Computed values

Formula, Case, Method, Remark, Axial ⁹³Nb hyperfine coupling b (A∥ = a + 2b) [MHz]
rock-salt MgO, "Nb(Mg), charge +2, spin 1/2, about D4h symmetry, nucleus: Nb with 6 O at 2.00 to 2.09 Å, part of the defect and with the most spin", r2SCAN on HSE06 geometries, "transition-metal guests' couplings missed their lab check; the orbital term is left out, and may be large; in a test radical the isotropic part was over 25% off the all-electron value", -97.7